Calculated properties

HSE06 gives CoAl2Cl8 in C2/c a computed E_gap of 4.31 eV.
r²SCAN gives CaIrSn in P4/nmm a bare plasma frequency ω_pl of 3.36 eV, a v_F,rms of 4.64 ×10⁵ m/s, a resistivity–mean free path product (ρλ) of 20.7 ×10⁻¹⁶ Ω m², a plasma frequency along the direction where it is lowest of 2.86 eV, an ω_p,max of 3.58 eV and a best-axis ρλ of 18.1 ×10⁻¹⁶ Ω m².
r²SCAN+rVV10 gives AgMg2GaSe4 in I-42m an n-type DOS effective mass of 0.18 m₀, a CB effective density of states at 300 K of 1.9e+18 cm^-3, an energy distance from the lowest conduction band to the next of 1.17 eV, a m_h* of 2.0 m₀, a density of states effective mass of holes of 3.7 m₀ and a valence band effective density of states N_v at 300 K of 1.8e+20 cm^-3.
r²SCAN shifted to the HSE06 gap predicts that Bi2O2S in Pnnm has a computed absorption onset energy minus bandgap of 1.04 eV, a lowest photon energy with direct absorption coefficient α_dir ≥ 10 μm⁻¹ of 2.89 eV, a direct-transition absorption coefficient α(589 nm) of 0.27 per μm and an ideal solar cell efficiency for a 0.5 μm thick absorber with direct absorption only of 9.1 %.
r²SCAN+rVV10 gives RbTlOsCl6 in C2 a cell volume per atom of 30.1 Å³/atom.
r²SCAN gives CeNiBeP2 in I-4m2 a minimum beryllium–phosphorus bond distance d_min of 2.24 angstrom, a minimum nickel–phosphorus bond distance d_min of 2.24 angstrom and a minimum cerium–phosphorus bond distance d_min of 3.03 angstrom.
r²SCAN predicts that Sr2Pd6As3 in P-62m has a position of the reflectivity dip of 510 nm and a R at the reflectance dip of 50 %.
r²SCAN gives Nd2Co3Ge5 in Ibam a cell volume per atom of 16.9 Å³/atom.